Calculated properties

Crystal	Symmetry	Method	Result	experiment
YbB6	Pm-3m	B3LYP	cell length a 4.148 angstrom	a = 4.146 Å (cubic)
α-Cd3P2	-	r2SCAN+D3	cell length a 8.735 angstrom; lattice constant c 12.253 angstrom	a = 8.75, c = 12.28 Å (Zn3P2 type)
L21 Rh2MnGe	-	vdW-DF2	cell volume per atom 15.2 Å3/atom	-
SnF4	I4/mmm	HSEsol	heat of formation -2.50 eV/atom	formation enthalpy -1188 kJ/mol (298.15 K)